{"formula": "Pt2TaS3Te3", "sg": "Cm, #8", "xc": "r2SCAN+D3(BJ)+SOC", "electronic DOS in a window of about ±0.4 eV centered on the Fermi energy [states/eV per atom]": 0.428}
{"formula": "ordered Hf0.75Zr0.25Se1.25Te0.75", "sg": "P3m1, #156", "case": "in the Hf3TiSe5Te3 lattice", "xc": "rev-vdW-DF2", "electronic DOS in a window of about ±0.4 eV centered on the Fermi energy [states/eV per atom]": 0.230}